DFT results

PtAsS4 [C2/m, #12] by r2SCAN+rVV10 (remark: without LO-TO splitting) → top optical phonon 352 cm-1
YSbF8 [P2_1/m, #11] by r2SCAN meta-GGA (remark: without LO-TO splitting) → top optical phonon 697 cm-1
CsPd2F5 [Imma, #74] by r2SCAN meta-GGA (remark: without LO-TO splitting) → top optical phonon 520 cm-1
La3VO6 [Cmc2_1, #36] by r2SCAN+U (remark: without LO-TO splitting) → top optical phonon 639 cm-1
Rb2BaCr2O8 [R-3m, #166] by r2SCAN meta-GGA (remark: has imaginary modes; without LO-TO splitting) → top optical phonon 947 cm-1
La2ZrS5 [Pnma, #62] by r2SCAN meta-GGA (remark: without LO-TO splitting) → top optical phonon 331 cm-1
HfFe6Ge6-type LuV6Sn6 by r2SCAN meta-GGA (remark: has imaginary modes; without LO-TO splitting) → top optical phonon 319 cm-1
CaNi2(AsO4)2 [R-3, #148] by r2SCAN+U (remark: has imaginary modes; without LO-TO splitting) → top optical phonon 915 cm-1